## amorphous InGaZnO4 (cooled at 270 K/ps), Ga atom (bonded to 4 O; 3.16 Å from the defect) at an O vacancy holding one H (charge -1; as H on metal; the missing O was bonded to 2 In and 1 Zn; nearest metals In at 1.9 Å, In at 2.0 Å, In at 2.6 Å, Ga at 3.2 Å and Ga at 3.3 Å)
LAK on r2SCAN geometries results
remark: such values missed their lab check; a learned potential made the glass; metals trap two of the electrons, and in HSE06 such forms are almost never as stable as charge +1; includes a lasting rearrangement of the glass
⁷¹Ga C_Q: -7.4 MHz